## zero-dimensional perovskite tetracesium lead hexabromide in R3̄c, In at the Pb position, 1-in-4 replacement
DFT (LDA) results
net spin moment of the cell: 1 μB
largest spin moment on one atom: 0.488 μB

## InNiZrLi in F4̄3m, neutral In-on-Ni antisite defect, 32 atoms/cell
r²SCAN+rVV10 results
remark: doubtful: the moment doesn't fit the electron count, so bands are partly filled on this k-mesh
net spin moment of the cell: 1.687 μB
largest spin moment on one atom: 0.162 μB

## BeCsBr₃ in C2/m, Se at the Br position (5-fold site), 1-in-24 replacement
DFT-PBEsol results
net spin moment of the cell: 1 μB
largest spin moment on one atom: 0.407 μB

## Mg2FeTaO6 in R3, Mn substituting for Fe, 1 in 4
DFT-r2SCAN results
remark: not the ground state
net spin moment of the cell: 19 μB
largest spin moment on one atom: 3.994 μB

## Al₃InP₂As₂ in Pm, neutral P interstitial, 32 atoms/cell
WC results
remark: doubtful
net spin moment of the cell: 0.333 μB
largest spin moment on one atom: 0.093 μB

## CdC₄N₂H₄Cl₂ in C2/m, Te at the Cl position, 1-in-4 replacement
r²SCAN+D4 results
net spin moment of the cell: 1 μB
largest spin moment on one atom: 0.495 μB

## AlSCl in P2₁/m, neutral Cl interstitial, 48 atoms/cell
optB86b-vdW results
remark: doubtful
net spin moment of the cell: 0.001 μB
largest spin moment on one atom: 0.000 μB

## β-strontium orthosilicate in P2₁/c, Ag at the Sr position (8-fold site), 1-in-8 replacement
PBEsol+SOC results
net spin moment of the cell: 0.994 μB
largest spin moment on one atom: 0.382 μB
largest orbital moment on one atom, in size: 0.048 μB

## orthorhombic perovskite lanthanum vanadite, Br at the O position (5-fold site), 1-in-24 replacement
DFT-HSE06 results
remark: not the ground state
net spin moment of the cell: 17 μB
largest spin moment on one atom: 1.843 μB

## Ni3AuC in Pm-3m, N substituting for C, 1 in 7
DFT-HSE06 results
net spin moment of the cell: 10.93 μB
largest spin moment on one atom: 0.818 μB

## AlIn₂P₃ in P3m1, Mg at the In position (site 3 of 4), 1-in-16 replacement
DFT-HSE06 results
remark: doubtful
net spin moment of the cell: 0.000 μB
largest spin moment on one atom: 0.000 μB

## InKBr₃ in P3̄, Sr at the K position (9-fold site), 1-in-8 replacement
DFT-PBEsol results
remark: doubtful: the moment doesn't fit the electron count, so bands are partly filled on this k-mesh
net spin moment of the cell: 0.763 μB
largest spin moment on one atom: 0.132 μB